Calculated properties

HSE06@PBE predicts that a two-dimensional crystal of InGaSeTe (R3m, No. 160) (1-layer slab) has a calculated band gap of 1.08 eV.
PBEsol predicts that AlIn3P2As2 (Pm) has a mean distance from In to its 4 nearest neighbours of 2.588 Å and a mean distance from Al to its 4 nearest neighbours of 2.422 Å.
r2SCAN predicts that a substitutional vanadium impurity at the Re site in cubic ReO3 (site fraction 1/8) has a lattice constant a of 3.735 Å, a mean distance from the doped site to its 6 nearest neighbours of 1.884 Å and a change in volume per atom of -0.868 %.
PBE+D3(BJ) predicts that BiSbSTe2 (R3m, No. 160) has a formation energy of -0.27 eV/atom.